Computed values

V_O near the a-Al₂O₃/a-InGa₃Zn₂O₈ interface, a-InGa₃Zn₂O₈ side, 2.6 Å from interface 1, local coordination 1 Ga + 2 Zn / TASK (remark: one site in one model; a metastable level in HSE06; the same calculation in HSE06 missed its lab check) / +1/0 CTL referenced to the VBM of amorphous InGa₃Zn₂O₈: 1.06 eV
complex of one oxygen vacancy and 2 hydrogen atoms near the a-HfO₂/a-InGa₃Zn₂O₈ interface, d_int = 2.5 Å (in a-InGa₃Zn₂O₈, from interface #1) / HISS (remark: one site in one model; one charge is only metastable; the glass itself may hold the carrier; includes a wider rearrangement of the stack; the same calculation in HSE06 missed its lab check) / +2/0 CTL referenced to the VBM of amorphous InGa₃Zn₂O₈: 4.27 eV